At the r2SCAN+rVV10 level, the reaction O-Hf(MeCp)2(OMe)* → O-HfH(MeCp)2* + H2C=O (β-hydride elimination; following O-H* + Hf(MeCp)2Me(OMe) → O-Hf(MeCp)2(OMe)* + CH4; the grafted Hf is bonded to one O of the surface) on α-cristobalite SiO2(101) with 4.9 single silanols per nm² (1.63 nm² cell) shows a Hf-H bond length of the newly formed bond in the product of 1.87 angstrom.